First-principles data

Crystal & Theory & Remark & top zone-centre optical mode [cm⁻¹] \\
\hline
WC-type TaN & DFT-PBE & without LO-TO splitting & 533 \\